Within hybrid DFT (HSE06), the (010) surface of RbSbF3Br [P-1] (20.4 Å film) is found to have an E_vac − E_VBM of 6.59 eV.

Within DFT (r2SCAN), a (11-20)-oriented surface of AlB3N4 [#160] (slab thickness = 6.7 Å) is found to have an E_vac − E_VBM of 5.53 eV.

Within HSEsol, a (11-20)-oriented surface of LaNiSb [#194] (slab thickness = 8.7 Å) (remark: doubtful: this k-mesh is coarse for a metal) is found to have an E_vac − E_VBM of 4.05 eV.

Within hybrid DFT (HSE06), a (010)-oriented surface of FrCuAs [#12] (slab thickness = 4.1 Å) is found to have an E_vac − E_VBM of 3.07 eV.

The (010) surface of Mg2Cd2ZnS5 [Cm] (8.0 Å film) was studied in PBEsol+D3, where its E_vac − E_VBM equals 6.09 eV.

A (010)-oriented surface of Na2TlAs [#11] (slab thickness = 9.1 Å) was studied in hybrid DFT (HSE06), where its E_vac − E_VBM equals 3.47 eV.

The (001) surface of PbTe2 [Pa-3] (15.3 Å film) was studied in DFT (r2SCAN), where its E_vac − E_VBM equals 4.44 eV.

Within hybrid DFT (HSE06), a (010)-oriented surface of rubidium hydrosulfide [#11] (slab thickness = 10.1 Å) is found to have an E_vac − E_VBM of 5.33 eV.

Within MS2, a (110)-oriented surface of Pb2SeTe [#31] (slab thickness = 12.6 Å) is found to have an E_vac − E_VBM of 4.67 eV.

A (010)-oriented surface of KTl2Br3 [#71] (slab thickness = 16.4 Å) was studied in DFT (LDA), where its E_vac − E_VBM equals 5.74 eV.

A free-standing 2D crystal of GaTeSiAs [#156] (4 ML) was studied in r2SCAN+D3(BJ) (remark: doubtful), where its E_vac − E_VBM equals 5.36 eV.

Within HSE06+D3(BJ), a free-standing 2D crystal of HfSeTe [#12] (3 ML) (remark: doubtful: this k-mesh is coarse for a metal) is found to have an E_vac − E_VBM of 5.21 eV.

A (10-10)-oriented surface of BaV2CoO8 [#147] (slab thickness = 8.9 Å) was studied in hybrid DFT (HSE06) (remark: doubtful: this k-mesh is coarse for a metal), where its E_vac − E_VBM equals 8.57 eV.

A (010)-oriented surface of MgZn2S3 [#44] (slab thickness = 11.6 Å) was studied in OFR2, where its E_vac − E_VBM equals 6.36 eV.

Within DFT-PBEsol, the (010) surface of MgHg4SeTe4 [Imm2] (4.6 Å film) is found to have an E_vac − E_VBM of 5.13 eV.

Within SOGGA, a (11-20)-oriented surface of Y2ScN3 [#164] (slab thickness = 8.4 Å) is found to have an E_vac − E_VBM of 2.75 eV.

Within EV93, a free-standing 2D crystal of o-silicon diphosphide [#62] (1 ML) is found to have an E_vac − E_VBM of 5.44 eV.

Within DFT (r2SCAN), a film with its surfaces parallel to the (100) planes of RbCaSb (≈11 Å thick, Ca → Sr substitution at the outermost Ca sites) is found to have an E_vac − E_VBM of 2.97 eV.

Within DFT-PBEsol, a (11-20)-oriented surface of Pb2TaRuO6 [#148] (slab thickness = 5.6 Å) is found to have an E_vac − E_VBM of 4.11 eV.

Within hybrid DFT (HSE06), a (010)-oriented surface of Ca2LaTaO6 [#12] (slab thickness = 5.9 Å) is found to have an E_vac − E_VBM of 5.96 eV.

A (100)-oriented surface of KNaLaNbO5 [#129] (slab thickness = 5.8 Å) was studied in hybrid DFT (HSE06), where its E_vac − E_VBM equals 6.01 eV.

A (010)-oriented surface of Cd5SSeTe3 [#8] (slab thickness = 4.4 Å) was studied in DFT (r2SCAN), where its E_vac − E_VBM equals 5.83 eV.

A (100)-oriented surface of K2CdSnS4 [#5] (slab thickness = 17.7 Å) was studied in HISS, where its E_vac − E_VBM equals 6.78 eV.

Within DFT-PBEsol, a (100)-oriented surface of TlSe-type thallium monosulfide (slab thickness = 11.5 Å) is found to have an E_vac − E_VBM of 5.53 eV.

Within TASK, a (010)-oriented surface of CsK2Br3 [#71] (slab thickness = 6.9 Å) is found to have an E_vac − E_VBM of 6.09 eV.

Within hybrid DFT (HSE06), a film with its surfaces parallel to the (100) planes of Pb2SnS3 (~8 Å slab cut parallel to the {110} planes of the cubic parent structure) is found to have an E_vac − E_VBM of 4.85 eV.

Within DFT-PBEsol, a (100)-oriented surface of AgZnAsO4 [#82] (slab thickness = 5.0 Å) is found to have an E_vac − E_VBM of 6.61 eV.

A (110)-oriented surface of zincblende beryllium polonide [#216] (slab thickness = 12.3 Å) was studied in HISS+SOC, where its E_vac − E_VBM equals 4.65 eV.

The (11-20) surface of Al5P2As2Sb [R3m] (8.0 Å film) was studied in hybrid DFT (HSE06), where its E_vac − E_VBM equals 5.59 eV.

The (110) surface of Sr2MgSb2 [Cmc21] (9.2 Å film) was studied in DFT (LDA), where its E_vac − E_VBM equals 3.35 eV.

A free-standing 2D crystal of Sn2SSe3 [#2] (1 ML) was studied in HSE06+D3, where its E_vac − E_VBM equals 6.68 eV.

A (11-20)-oriented surface of CsGeBiBr6 [#149] (slab thickness = 3.6 Å) was studied in HSE12s, where its E_vac − E_VBM equals 6.69 eV.